{"formula": "am-InGaZnO4", "case": "H atom (neighbours Ga at 1.57 Å (which has 3 O); nearest O at 2.62 and 2.77 Å) at an O vacancy holding one H (charge +1; as H on metal; the missing O was bonded to 1 In, 1 Ga and 2 Zn; nearest metals Ga at 1.9 Å, In at 2.3 Å, Zn at 2.6 Å, Zn at 3.1 Å and In at 3.6 Å)", "xc": "LAK on r2SCAN geometries", "remark": "such values missed their lab check, which had only other elements; a learned potential made the glass; includes a lasting rearrangement of the glass", "²H NMR quadrupolar coupling parameter C_Q [MHz]": 0.076, "EFG tensor asymmetry": 0.13}